First-principles data

a ferroelectric Pca2_1 Hf0.5Zr0.5O2(001) film sandwiched between Ni(110) electrodes under short-circuit conditions (8 cation planes thick, ordered alloy, fcc Ni strained to fit the film, abrupt single-domain model, polarization counted from cubic fluorite) was studied in LDA on r2SCAN+rVV10 geometries (remark: not checked against measurements), where its out-of-plane electric field in the film (negative when opposite to the polarization) equals 5.0 MV/cm.